First-principles data

We ran G0W0@ωB97X-D3(BJ)//ωB97X-D3(BJ) on gaseous ZnCl(OtBu) (name: (tert-butoxo)chlorozinc) (remark: not checked against measurements) and found that its electron binding energy of occupied level 8, numbered downward from the highest with degenerate levels taken together is 13.4 eV, its electron binding energy of occupied level 9, numbered downward from the highest with degenerate levels taken together is 14.3 eV, its electron binding energy of occupied level 10, numbered downward from the highest with degenerate levels taken together is 15.5 eV, its electron binding energy of occupied level 11, numbered downward from the highest with degenerate levels taken together is 15.7 eV, its electron binding energy of occupied level 12, numbered downward from the highest with degenerate levels taken together is 17.6 eV and its electron binding energy of occupied level 13, numbered downward from the highest with degenerate levels taken together is 18.2 eV.
We ran DFT-PBEsol on diffusion of the pair of substitutional Mo and a vacancy on Al sites along the coincidence interface of Al3Sc(111) with O-terminated α-quartz SiO2(0001) (3:4 coincidence cell, rotation angle 30°, SiO2 strained by 1.7% and 1.7%) (remark: the same calculation in r2SCAN missed its lab check; an idealized interface; a lower structure may exist) and found that its activation energy for migration along [10-1] is 3.02 eV, its activation energy for migration along [-12-1] is 3.02 eV, its lowest activation energy for migration along the boundary minus that in the bulk is 1.06 eV and its migration barrier in the easiest direction minus the bulk's, plus the segregation energy is -0.95 eV.
We ran B2GP-PLYP-D3(BJ)//ωB97X-D3(BJ) on the gas-phase dissociative electron attachment e⁻ + LaPhCl2 → LaPhCl + Cl⁻ (remark: not checked against measurements) and found that its 0 K thermochemical limit for the reaction is 1.82 eV.
We ran PBE0-D3(BJ)/SMD//B3LYP-D4 on Si-O hydrolysis of Si(OH)3-OZr(OH)3 (Zr silicate cluster) aided by H3PO4(aq) (microsolvated by 3 extra waters, 1 mol/L etchant, associative route) (remark: this method missed its lab check; the metal has fewer neighbors than in many solids, so may react far more easily than its film; the metal may hold too few waters; forms with a further bridge, which can be much lower, were left out) and found that its log₁₀(k_TST/s⁻¹) per bond (25 °C, [etchant] = 1 M) is -1.5.
We ran HSE06-D3(BJ) on r²SCAN+rVV10 geometries on a bilayer of GaSe-type Ga2SeTe (Te-Ga-Ga-Se from the bottom) on SnSe2 sliding from AbC AccA to AbC BaaB stacking (site order bottom to top, uppercase = anion, coherently strained layers) (remark: not checked against measurements) and found that its change in the potential step ΔV = V(vacuum above) − V(vacuum below) is -78.6 mV and its switchable vertical polarization in 2D (half the absolute difference in areal dipole density between the two states) is 0.348 pC/m.
We ran r²SCAN ΔSCF on r²SCAN+rVV10 geometries on a Cl atom (in Cl4Mo; bonded to Mo, and to Cu of the surface; one of 2 alike) of the adsorbed product of the step MoCl5 → MoCl4* + Cl* on adsorbate-free Cu (110) facet (0.93 nm⁻² coverage) (remark: not checked against measurements; the product may have lower forms) and found that its Cl 2p3/2 BE shift (after adding the work function of the surface without adsorbates, reference: Cl attached to H in HCl vapor) is -4.40 eV, its Cl 2p3/2 BE shift, initial-state part (adsorbate-free surface WF added, reference: Cl bonded to H in gas-phase HCl) is -0.37 eV and its electronic relaxation part of the work-function-corrected chlorine 2p3/2 XPS shift vs. Cl attached to H in HCl vapour (Φ of the adsorbate-free surface added) is -4.03 eV.
When interstitial H (charge -1) in amorphous In-Ga-Zn-O (In:Ga:Zn = 2:1:2) is calculated with DFT-r2SCAN (remark: not checked against measurements; a learned potential made the glass; without the cell's charged background, about 0.2 eV higher per unit of positive charge; with the core hole its sign may differ; some sites aren't minima in HSE06; some sites include a lasting rearrangement of the glass; most sites probably have a lower form), the O 1s core-level shift ΔE_B in the initial-state approximation, averaged over all O within 4 Å of the defect and referenced to those atoms without the defect (mean value for 28 sites) is -0.09 eV, the initial-state O 1s ⟨E_B(with defect) − E_B(without defect)⟩ over the same O atoms within 4 Å of the defect (minimum of 28 sites) is -0.22 eV and the initial-state O 1s core-electron binding energy shift (ΔCEBE) from the same atoms in the defect-free host, averaged over O within 4 Å of the defect, maximum of 28 sites sampled is 0.06 eV.
When the aqueous cleavage of the Ga-As bond of Ga(OH)2(H2O)-AsH2 (a cluster model of GaAs) by OH⁻ (no further explicit waters, etchant at 1 mol/L, hydrolysis) is calculated with ωB97M-V/SMD//B3LYP-D4 (remark: this method missed its lab check; includes the metal's uptake of water; the metal may hold too few waters; with so few waters the separated reactants lie too high, so the etchant seems too reactive), the G(TS1) − G(separated reactants) for Ga-O formation and Ga-As cleavage at 25 °C is 1.8 kJ/mol.
We ran r²SCAN-D4/SMD//B3LYP-D4 on the aqueous oxidation of the Si-H bond of Si-H on the dimer of a nine-atom cage cut from Si(100) and capped with H (a cluster model of silicon) by H2O2 with NH3 (3 further explicit waters, etchant at 1 mol/L, its parts already together, multistep oxidation) (remark: this method missed its lab check; the change with temperature is unreliable) and found that its per-bond log10 TST rate (rate in s⁻¹) for 1 M preassociated etchant at T = 80 °C is 1.8.
When an O atom (bonded to 3 In and 1 Zn; 3.13 Å from the defect) at an O vacancy (charge +2; the missing O was bonded to 1 In, 1 Ga and 1 Zn; nearest metals In at 2.1 Å, Ga at 2.4 Å, Zn at 2.7 Å, Ga at 3.6 Å and Ga at 3.7 Å) in a-InGaZnO4 model prepared by cooling at 3 K/ps is calculated with LAK on r²SCAN geometries (remark: such values missed their lab check; a learned potential made the glass; includes a lasting rearrangement of the glass; the sign means little, as η is near 1), the nuclear quadrupole coupling constant C_Q of ¹⁷O is -3.01 MHz.
When gaseous AuBr3 (name: gold tribromide) is calculated with binary-encounter-Bethe (BEB) theory on G0W0 levels//ωB97X-D3(BJ) (remark: not checked against measurements), the total ionisation cross section σ_ion for 12 eV electrons is 1.01 Å², the total ionisation cross section σ_ion for 15 eV electrons is 3.85 Å², the total ionisation cross section σ_ion for 20 eV electrons is 8.45 Å², the total ionisation cross section σ_ion for 30 eV electrons is 14.0 Å², the total ionisation cross section σ_ion for 50 eV electrons is 18.0 Å² and the total ionisation cross section σ_ion for 70 eV electrons is 18.4 Å².
When Cr on Mg's site in MgO in Fm-3m (charge +2, spin 1, about C2h symmetry, nucleus: Cr with 6 O at 1.92 to 1.99 Å, part of the defect and with the most spin) is calculated with DD-PBE0 on HSE06 geometries (remark: transition-metal guests' couplings missed their lab check; the orbital term is left out, and may be large), the Fermi contact hyperfine coupling of ⁵³Cr is 29.4 MHz and the chromium-53 anisotropic hyperfine coupling T (A∥ = a_iso + 2T) is -14.0 MHz.
When a C atom (bonded to 3 F and C) of intact adsorbed CF3COOH on (-111)-oriented monoclinic ZrO2 after surface hydroxylation (4.5 × 10¹⁴ OH/cm² in bridging sites) (0.75 nm⁻² coverage) is calculated with PBEsol ΔSCF on r²SCAN+rVV10 geometries (remark: its lab check passed, but had no case like this; at best metastable, as a reacted form is lower; a bond of the surface opens), the E_B(C 1s) (adsorbate-free surface E_vac = 0, calibrated to one experimental line) is 296.60 eV.
We ran harmonic transition-state theory on optB88-vdW//rev-vdW-DF2 on AlI3* dissociation into AlI2* and I* on Al-terminated Al3Ta(110) with 17.9 preadsorbed Ta atoms per nm² (slab cell with a surface area of 1.4 nm²) (remark: the same calculation in rev-vdW-DF2 missed its lab check on clean surfaces' barriers; an adsorbed state may be short-lived; it may split as it lands; may be too fast, as any rise to the separated fragments isn't counted; further bonds break past the saddle) and found that its log10 k_f(200 °C) in s⁻¹ is 12.0, its log10 k_f(300 °C) in s⁻¹ is 12.0 and its log10 k_f(400 °C) in s⁻¹ is 12.1.
When the metathesis reaction MoO(CH3)Cl3 + Al(CH3)3 → MoO(CH3)2Cl2 + Al(CH3)2Cl in the gas phase is calculated with ωB97M-V//ωB97X-D3(BJ), the Eckart tunneling coefficient of the highest-lying transition state at 100 °C is 1, the Eckart tunneling coefficient of the highest-lying transition state at 200 °C is 1, the Eckart tunneling coefficient of the highest-lying transition state at 300 °C is 1 and the Eckart tunneling coefficient of the highest-lying transition state at 400 °C is 1.
When Nb_{Hf}–O_{i} in monoclinic HfO2 in P21/c (charge 0, spin 1/2, about C1 symmetry, nucleus: Hf with 8 O at 2.06 to 2.34 Å, 2.11 Å from the atom with the most spin) is calculated with r²SCAN on HSE06 geometries (remark: this charge is never the stable one), the site spin magnetisation (Voronoi-cell integration) is -0.014 electrons.
When an O atom (in C10H10O3Sc; bonded to 2 O) of the adsorbed product of the step O-Sc(C5H5)2* + O3 → O-Sc(C5H5)(C5H5O3)* (earlier: ScCp3 binds at O-H and loses Cp as CpH) on OH-terminated α-cristobalite SiO2(101) bearing 4.9 single Si–OH groups per square nanometer (0.61 nm⁻² coverage) is calculated with r²SCAN ΔSCF on r²SCAN+rVV10 geometries (remark: its lab check passed, but had no case like this; the product may have lower forms), the O 1s XPS shift due to initial-state effects, measured from the substrate's own peak is 2.77 eV.
When the protolytic elimination of HCl from ReCl5 + HI to form ReCl4I in the gas phase is calculated with transition-state theory with Eckart tunneling on CCSD(T)//ωB97X-D3(BJ) (ωB97X-V for some structures) (remark: the same calculation in ωB97M-V missed its lab check on rates; strong spin-orbit coupling is left out; its basis overbinds saddles with such heavy atoms, so the barrier is probably too low), the log10 of the high-pressure-limit rate constant (cm³ molecule⁻¹ s⁻¹) at 100 °C is -15.3, the log10 of the high-pressure-limit rate constant (cm³ molecule⁻¹ s⁻¹) at 200 °C is -14.8, the log10 of the high-pressure-limit rate constant (cm³ molecule⁻¹ s⁻¹) at 300 °C is -14.4 and the log10 of the high-pressure-limit rate constant (cm³ molecule⁻¹ s⁻¹) at 400 °C is -14.2.
We ran TASK on r²SCAN geometries on AlAs (F-43m) with C on 6.25% of the As sites (1.4×10²¹ cm⁻³) (periodic array of neutral dopants, at the undoped r2SCAN lattice, no spin-orbit coupling) (remark: the same calculation in HSE06 missed its lab check) and found that its calculated E_g(doped) − E_g(undoped), taken between host-like band edges is -0.097 eV.
When the reaction Mg(C5H5)2(g) → MgC5H5* + C5H5* (dissociative adsorption; MgC5H5 goes to the N atom and C5H5 to the In atom) at two top atoms that face each other across a trough (bare In and bare N) on unpassivated clean InN(11-20) surface (in-plane supercell area 1.40 nm²) is calculated with r²SCAN+rVV10 (remark: this method missed its lab check on barriers; a higher saddle may lie on the way; a lower path may exist; the saddle may be that of another motion), the transition-state energy relative to the adsorbed state is 1.39 eV, the TS energy vs. separated reactants is -0.69 eV and the backward barrier from an intermediate is 0.55 eV.
We ran PBEsol ΔSCF on r²SCAN geometries on Mg on Cu's site next to Na on Cu's site in Cu2O in Pn-3m (charge +1, atom: Na with 4 O at 2.23 to 2.32 Å and 5 Cu at 2.57 to 2.85 Å, part of the defect) (remark: such values missed their lab check, which had only other elements) and found that its Na 1s core-level binding energy shift relative to substitutional Na on the Cu site in charge state 0 is 0.57 eV.
When the reaction NH3* + F* → NH2* + HF* on Al-terminated Ni2Al3(10-11) is calculated with rev-vdW-DF2 (remark: this method missed its lab check; a lower minimum lies just before the saddle), the E_TS − E_IS, with the reactants adsorbed separately as the initial state is 1.49 eV.
When H replacing one Si atom in the outermost atomic layer of the Si-terminated (112) surface of tetragonal MoSi2 (H in a side position in the vacancy, including vacancy formation) is calculated with r²SCAN+rVV10 on rescaled rev-vdW-DF2 geometries (remark: the same calculation in rev-vdW-DF2 missed its lab check on pure metals), the substitution energy E_sub, H on Si site, μ_H = ½ μ(H2, gas), μ_Si = μ(bulk Si) is 0.48 eV and the seg. energy (ref. like site at depth 4.4 Å, negative favors this site) is -1.95 eV.
We ran DFT-r2SCAN on an O atom (bonded to 3 Ga and 1 Zn; 3.15 Å from the defect) at an O vacancy (charge 0; the missing O was bonded to 1 In and 3 Ga; nearest metals Ga at 1.5 Å, Ga at 2.0 Å, Ga at 2.4 Å, In at 2.5 Å and Ga at 3.2 Å) in amorphous In-Ga-Zn-O (In:Ga:Zn = 1:4:1) (remark: such values missed their lab check; a learned potential made the glass) and found that its nuclear quadrupole coupling constant C_Q of ¹⁷O is 2.47 MHz and its EFG asymmetry parameter η is 0.27.